Crystal & Space group & Case & Theory & Total spin moment m$_{s}$ of the cell [μB] & Largest local spin magnetic moment μ$_{spin}$ [μB] \\
\hline
BaSr$_{2}$GaO$_{4}$F & I4/mcm & Cd atom occupying a Ga lattice site (Cd$_{Ga}$), 1-in-4 replacement & r²SCAN & 1 & 0.207 \\